{"formula": "AuAlS2", "sg": "P63/mmc", "xc": "r2SCAN", "rms displacement along one axis at 298 K (Au) [Å]": 0.123, "rms displacement along one axis at 298 K (Al) [Å]": 0.087, "rms displacement along one axis at 298 K (S) [Å]": 0.081}
{"formula": "TiRu2Si", "sg": "Fm-3m", "xc": "r2SCAN", "rms displacement along one axis at 298 K (Ru) [Å]": 0.049, "rms displacement along one axis at 298 K (Ti) [Å]": 0.054, "rms displacement along one axis at 298 K (Si) [Å]": 0.063}
{"formula": "IrNiBa2O6", "sg": "Fm-3m", "xc": "r2SCAN+U", "rms displacement along one axis at 298 K (Ba) [Å]": 0.073, "rms displacement along one axis at 298 K (Ni) [Å]": 0.068, "rms displacement along one axis at 298 K (Ir) [Å]": 0.052, "rms displacement along one axis at 298 K (O) [Å]": 0.084}
{"formula": "AgCsBr2", "sg": "P4/nmm", "xc": "r2SCAN+rVV10", "rms displacement along one axis at 298 K (Cs) [Å]": 0.189, "rms displacement along one axis at 298 K (Ag) [Å]": 0.194, "rms displacement along one axis at 298 K (Br) [Å]": 0.202}
{"formula": "LaTaO4 (lanthanum orthotantalate)", "sg": "P2/c", "xc": "r2SCAN", "rms displacement along one axis at 298 K (La) [Å]": 0.066, "rms displacement along one axis at 298 K (Ta) [Å]": 0.060, "rms displacement along one axis at 298 K (O) [Å]": 0.083}
{"formula": "Ba3As2O", "sg": "Pbam", "xc": "r2SCAN+rVV10", "rms displacement along one axis at 298 K (Ba) [Å]": 0.112, "rms displacement along one axis at 298 K (As) [Å]": 0.118, "rms displacement along one axis at 298 K (O) [Å]": 0.129}
{"formula": "PtCr3", "sg": "Pm-3n", "xc": "r2SCAN", "rms displacement along one axis at 298 K (Cr) [Å]": 0.067, "rms displacement along one axis at 298 K (Pt) [Å]": 0.064}
{"formula": "MnSiO3 (manganese(II) metasilicate)", "sg": "Pbcn", "xc": "r2SCAN+U", "rms displacement along one axis at 298 K (Mn) [Å]": 0.089, "rms displacement along one axis at 298 K (Si) [Å]": 0.073, "rms displacement along one axis at 298 K (O) [Å]": 0.099}
{"formula": "Cu2BeSiTe4", "sg": "I-42m", "xc": "r2SCAN+rVV10", "rms displacement along one axis at 298 K (Cu) [Å]": 0.117, "rms displacement along one axis at 298 K (Be) [Å]": 0.112, "rms displacement along one axis at 298 K (Si) [Å]": 0.094, "rms displacement along one axis at 298 K (Te) [Å]": 0.094}
{"formula": "MgNa2Cl4", "sg": "Pbam", "xc": "r2SCAN", "rms displacement along one axis at 298 K (Na) [Å]": 0.162, "rms displacement along one axis at 298 K (Mg) [Å]": 0.121, "rms displacement along one axis at 298 K (Cl) [Å]": 0.127}
{"formula": "B2 MoW", "xc": "r2SCAN", "rms displacement along one axis at 298 K (W) [Å]": 0.049, "rms displacement along one axis at 298 K (Mo) [Å]": 0.048}
{"formula": "NiS2O6F2", "sg": "P-3", "xc": "r2SCAN+U+rVV10", "rms displacement along one axis at 298 K (Ni) [Å]": 0.100, "rms displacement along one axis at 298 K (S) [Å]": 0.099, "rms displacement along one axis at 298 K (O) [Å]": 0.122, "rms displacement along one axis at 298 K (F) [Å]": 0.139}
{"formula": "Pt8V", "sg": "I4/mmm", "xc": "r2SCAN", "rms displacement along one axis at 298 K (V) [Å]": 0.075, "rms displacement along one axis at 298 K (Pt) [Å]": 0.066}
{"formula": "MnNaSi2O6 clinopyroxene", "xc": "r2SCAN+U", "rms displacement along one axis at 298 K (Na) [Å]": 0.105, "rms displacement along one axis at 298 K (Mn) [Å]": 0.062, "rms displacement along one axis at 298 K (Si) [Å]": 0.061, "rms displacement along one axis at 298 K (O) [Å]": 0.080}
{"formula": "Sn3Zr5P", "sg": "P6_3/mcm", "xc": "r2SCAN", "rms displacement along one axis at 298 K (Zr) [Å]": 0.069, "rms displacement along one axis at 298 K (Sn) [Å]": 0.071, "rms displacement along one axis at 298 K (P) [Å]": 0.073}
{"formula": "BeCN2", "sg": "I-42d", "xc": "r2SCAN", "rms displacement along one axis at 298 K (Be) [Å]": 0.082, "rms displacement along one axis at 298 K (C) [Å]": 0.075, "rms displacement along one axis at 298 K (N) [Å]": 0.082}
{"formula": "CrMnAgS4", "sg": "Imma", "xc": "r2SCAN", "rms displacement along one axis at 298 K (Ag) [Å]": 0.109, "rms displacement along one axis at 298 K (Mn) [Å]": 0.084, "rms displacement along one axis at 298 K (Cr) [Å]": 0.084, "rms displacement along one axis at 298 K (S) [Å]": 0.089}
{"formula": "Re3TlSe4Cl2", "sg": "P-1", "xc": "r2SCAN+rVV10", "rms displacement along one axis at 298 K (Tl) [Å]": 0.196, "rms displacement along one axis at 298 K (Re) [Å]": 0.083, "rms displacement along one axis at 298 K (Se) [Å]": 0.100, "rms displacement along one axis at 298 K (Cl) [Å]": 0.129}
{"formula": "MgBi2Te4", "sg": "R-3m", "xc": "r2SCAN+rVV10", "rms displacement along one axis at 298 K (Bi) [Å]": 0.117, "rms displacement along one axis at 298 K (Mg) [Å]": 0.126, "rms displacement along one axis at 298 K (Te) [Å]": 0.109}
{"formula": "Ag3GeP7", "sg": "P2_1/m", "xc": "r2SCAN", "rms displacement along one axis at 298 K (Ag) [Å]": 0.110, "rms displacement along one axis at 298 K (Ge) [Å]": 0.088, "rms displacement along one axis at 298 K (P) [Å]": 0.086}
{"formula": "V10SrO15", "sg": "Cmce", "xc": "r2SCAN+U", "rms displacement along one axis at 298 K (Sr) [Å]": 0.175, "rms displacement along one axis at 298 K (V) [Å]": 0.060, "rms displacement along one axis at 298 K (O) [Å]": 0.070}
{"formula": "TaCs3S4", "sg": "Pnma", "xc": "r2SCAN+rVV10", "rms displacement along one axis at 298 K (Cs) [Å]": 0.179, "rms displacement along one axis at 298 K (Ta) [Å]": 0.135, "rms displacement along one axis at 298 K (S) [Å]": 0.171}
{"formula": "Ca3GaAs3", "sg": "Pnma", "xc": "r2SCAN", "rms displacement along one axis at 298 K (Ca) [Å]": 0.104, "rms displacement along one axis at 298 K (Ga) [Å]": 0.094, "rms displacement along one axis at 298 K (As) [Å]": 0.093}
{"formula": "Er2S3 (dierbium trisulfide)", "sg": "Pnma", "xc": "r2SCAN", "rms displacement along one axis at 298 K (Er) [Å]": 0.078, "rms displacement along one axis at 298 K (S) [Å]": 0.080}